Within DFT-HSE06, Hf on Al's site next to a vacancy of N in wurtzite AlN [P63mc] (net spin 1 μB at charge -1 and 0 μB at charge -2) (remark: such values missed their lab check) is found to have an emission linewidth at 0 K for hole capture by the -2 charge state of 0.50 eV. Within RPBE, N diffusion along the coincidence interface of Ir(111) with Si-terminated 3C-SiC(111) (matched at 4:3 surface cells, rotated by 30°, SiC strained by 1.9% and 1.9%) (remark: the same calculation in r2SCAN missed its lab check; an idealized interface) is found to have an energy of substitutional N relative to the lowest-energy N configuration there of 0.81 eV and a relative stability of the N interstitial (energy above the lowest-energy N state there) of 0.00 eV. A C atom (in C5H5F3O2; bonded to 3 F and C) of reacted trifluoroacetylacetone (enol) (turned into C6H8F3O2 (with CH3 from the slab, on Si)) on SiO2(101) (α-cristobalite, OSiMe3: 2.4 nm⁻², OH: 2.4 nm⁻²) (at a coverage of 0.61/nm²) was studied in r2SCAN+rVV10 (remark: one of several forms of this termination; other products may be lower), where its shortest C–F bond length equals 1.34 Å, its C-F bond length (max) equals 1.35 Å, its length of the C–C bond equals 1.54 Å and its vertical offset Δz from the highest non-H atom of the pre-adsorption surface equals 0.5 Å. Within DFT-r2SCAN, the F-O complex (off-center substitutional F at the Co site, interstitial O) in cobalt metal [Fm-3m] (separated by 3.79 Å, 1 host atom adjacent to both, 4 Co around F, 6 Co around O, 108-site supercell) is found to have a F site moment, m(F) of 0.08 Bohr magnetons and an O site moment, m(O) of 0.18 Bohr magnetons.